[r2SCAN+rVV10] bare W(110) surface, pentakis(dimethylamido)tantalum adsorbed on a full inhibitor layer of aniline (bound by aniline → C6H6N* + ½ H2; 2.0 per nm²), less one molecule per cell,, 1.48 nm² cell: shortest H–W distance between the molecule and the surface (H in the molecule, W in the surface) = 2.52 angstrom, z-position of the precursor Ta relative to the top heavy atom of the undisturbed layer = 2.9 angstrom, net charge of the adsorbed molecule by Bader charge analysis = -0.07 e